Simulation summary

TiZn2Al [P4/mmm] by r2SCAN -> formation energy -0.36 eV atom⁻¹
orthorhombic AgK2P [Cmcm] by derived from AMSET without the carriers' screening of phonons (r2SCAN's bands fitted to HSE06's, with spin-orbit coupling), and from the phonons' Boltzmann equation (r2SCAN) -> ZT_max (n-type, T = 600 K, κph scaled from 300 K) 0.239
Ba3SrMg2Te2O12 [R3m], (0001) surface by r2SCAN (remark: may be polar) -> surface energy per unit area 1.94 J/m2
monoclinic ZnCu2SiTeS3 [Cm] by AMSET without the carriers' screening of phonons (r2SCAN's bands fitted to HSE06's, with spin-orbit coupling) -> Fröhlich scattering fraction for holes in the impurity-free crystal at 600 K 94 %, best-to-worst-axis S²σ ratio at 600 K from AMSET, at the hole concentration that maximises the best-axis S²σ 19.8, (S²σ)_max for hole doping along the highest-PF axis (AMSET, T = 600 K) 48.2 μW/(cm K²), hole conductivity σp from AMSET (10¹⁹ holes/cm³, 600 K) 18 S/cm, hole mobility at p = 10¹⁹ cm⁻³ and 600 K (AMSET) 11 cm² V⁻¹ s⁻¹
ZnPt3O6 [Cmmm] by r2SCAN+rVV10 -> mean atomic volume 11.1 A^3/atom
EuRuB4 [Pbam] by r2SCAN -> mean atomic volume 10.4 A^3/atom
orthorhombic PtMg2Y [Cmcm] by r2SCAN -> magnetic moment per atom 0.00 Bohr magnetons per atom
chalcopyrite SnBeP2 by full matrix elements in PBEsol, on HSE06's bands -> hole mobility μh (full matrix elements) 420 cm² V⁻¹ s⁻¹
trigonal GaFe3Si2 [P-3m1] by r2SCAN -> mass per unit volume 7.68 g/cm³, energy relative to competing phases 111 meV/atom, E_coh 4.47 eV atom⁻¹, D(EF) 0.38 per eV per atom
monoclinic VTi2O4 [C2/m], temperature: 300 by Boltzmann equation in r2SCAN+U -> r2SCAN+U BTE mode-averaged phonon linewidth normalized by frequency at 300 K 0.90 %, relative contribution of phonon coherences to the lattice thermal conductivity at 300 K (BTE, r2SCAN+U) 1.00 %
orthorhombic sodium tantalate(101) surface [Pnma] by r2SCAN -> ionization energy 5.58 eV
Sc6Co5 [Immm] by r2SCAN+DMFT at 600 K with a fixed double counting (remark: with mostly assumed scattering) -> κe(600 K) from paramagnetic DMFT 24.4 W/mK